## AlIr in Pm-3m, no. 221, fluorine atoms randomly occupying iridium lattice sites, concentration 6% on the iridium sublattice, 2.8 per 100 sites overall
PBEsol results
remark: many defects may have changed form on relaxing
closest F···F contact: 2.15 Å
shortest F–Ir distance: 2.46 Å
shortest F–Al distance: 1.91 Å
closest Ir···Ir contact: 2.86 Å
shortest Ir–Al distance: 2.47 Å
closest Al···Al contact: 2.67 Å